First-principles data

formula; space group; theory; result
Ca3Lu4O9; No. 155; MACE-MPA-0+D3(BJ) (machine-learned potential); lowest optical phonon at the zone centre (negative if imaginary) -105.1 cm⁻¹
Be2AsN3; No. 36; HSE06; computed band gap 5.04 eV